Calculated properties

trigonal HfZrSnTe6 (#156) (biaxially strained by +0.8% in the (11-20) plane) was studied in HSE, where its DOS near EF (about ±0.2 eV) equals 0.112 states/eV per atom. tetragonal FeCo3 (#139) was studied in r2SCAN+rVV10, where its DOS near EF (about ±0.2 eV) equals 0.653 states/eV per atom, its average band velocity magnitude at EF equals 4.563 10⁵ m/s, its spin polarization around the Fermi energy equals -60.61 % and its max. atomic spin moment ms equals 2.857 μ_B.